Crystal & Space group & expt. & Theory & Formation energy [eV per atom] \\
\hline
LaAu$_4$Sn$_{12}$ & #204 & - & r²SCAN & -0.2 \\
Sr$_2$EuAsCl$_3$ & #123 & - & r2SCAN+rVV10 & -2.4 \\
Rh4SnAs3 & Pm & - & r²SCAN & -0.5 \\
FrICl2 & R-3m & - & r2SCAN+rVV10 & -1.4 \\
Sc$_4$N$_3$F$_2$ & #12 & - & r²SCAN & -2.6 \\
Mg$_2$Ag$_4$ZnGa$_2$ & #12 & - & r²SCAN & -0.1 \\
Mg$_3$Cu$_4$Ga$_4$ & #71 & - & r²SCAN & -0.1 \\
Y$_2$Sc$_2$BiP & #107 & - & r²SCAN & -0.9 \\
AgAu$_2$Sn$_4$ & #166 & - & r²SCAN & 0.0 \\
Pb5Bi2Po2S6 & P-3m1 & - & r2SCAN+rVV10 & -0.5 \\
LiFeInF6 & P42nm & - & r2SCAN+U & -2.8 \\
Hf$_3$RuPd$_2$ & #123 & - & r²SCAN & -0.7 \\
Ti$_{11}$O$_{14}$ & #2 & - & r2SCAN+U & -2.9 \\
CrMn$_{22}$C$_6$ & #225 & - & r²SCAN & 0.0 \\
Y$_2$PtGa$_8$ & #123 & - & r²SCAN & -0.6 \\
RbMnRhCl6 & P312 & - & r2SCAN+U+rVV10 & -1.4 \\
Ce$_2$FeIr$_3$Si$_4$ & #115 & - & r²SCAN & -1.0 \\
Hf$_2$Zn$_2$Ga & #12 & - & r²SCAN & -0.4 \\
NaLiThBr$_6$ & #163 & - & r2SCAN+rVV10 & -1.9 \\
Nb2IrB2 & P4/mbm & - & r²SCAN & -0.7 \\
CsGa$_2$P$_5$O$_{16}$ & #7 & - & r²SCAN & -2.4 \\
CaLaAgS$_3$ & #62 & - & r²SCAN & -1.8 \\
Fr$_2$AsCl$_5$ & #107 & - & r2SCAN+rVV10 & -1.6 \\
Sc$_2$ZrCo$_3$ & #164 & - & r²SCAN & -0.3 \\
AgPdO(AsO4) & C2/c & - & r²SCAN & -0.7 \\
Na2TlUCl6 & R3 & - & r2SCAN+U & -2.0 \\
MnRh2Ga4 & P4/mmm & - & r²SCAN & -0.5 \\
Tl$_3$Cu$_2$MgF$_9$ & #123 & - & r²SCAN & -2.3 \\
Rb$_2$K$_2$ZnBi$_2$ & #166 & - & r2SCAN+rVV10 & -0.5 \\
Ni$_2$GeSi & #31 & - & r²SCAN & -0.4 \\
La$_3$Ir$_2$Si$_3$ & #63 & - & r²SCAN & -0.9 \\
Ni$_3$Ge & #139 & Ni3Ge (Pm-3m): formation enthalpy -117 kJ/mol & r²SCAN & -0.2 \\